Calculated properties

formula; symmetry; observed; method; result
Ti4NbIn3; P4/mmm; -; r²SCAN; "crystallographic density D_x 7.07 g/cm3; decomposition energy (negative if stable) 20 meV atom⁻¹; total density of states (TDOS) at E_F 0.43 per eV per atom"
KAu3In4; C2/m; -; r²SCAN; r2SCAN square-wire resistivity ρ (w = 8 nm, T = 300 K) 31.8 micro-ohm cm
MgTi4Co5; P4/mmm; -; r²SCAN; "crystallographic density D_x 6.30 g/cm3; decomposition energy (negative if stable) 11 meV atom⁻¹; cohesive energy 4.73 eV/atom; total density of states (TDOS) at E_F 0.45 per eV per atom"
Ag2MgGeS4; I-4; -; AMSET without the carriers' screening of phonons (r2SCAN's bands fitted to HSE06's, with spin-orbit coupling); "μ_n at 600 K from AMSET 67 cm² V⁻¹ s⁻¹; peak n-type thermoelectric power factor S²σ at 600 K from AMSET 4.0 μW/(cm K²); n-type Seebeck coefficient S (10¹⁹ cm⁻³, 600 K, AMSET) -209 uV/K; peak dimensionless figure of merit for electron carriers at 600 K with an assumed phonon thermal conductivity κ_ph 0.20; AMSET electron mobility along the second-best axis at 600 K 65 cm² V⁻¹ s⁻¹; inverse electron lifetime due to polar phonons in the impurity-free crystal at 600 K 93.1 per ps"
(2 2 1) ThRu3C surface; Pm-3m; -; r²SCAN; work function Φ 3.87 eV
pyrochlore indium digermanate; -; In2Ge2O7 (C2/m): band gap = 4.43 eV; HSE; calculated lowest direct bandgap 3.09 eV
InTe5; Cm; -; r2SCAN+rVV10; volume 31.3 Å^3/atom
spinel ZnV2O4; -; -; r²SCAN; bulk modulus B 197 GPa